When ordered InP0.5As0.5(010) surface [Pmc21] (21.9 Å film) is calculated with GGA-PBEsol, the calculated band gap is 0.43 eV.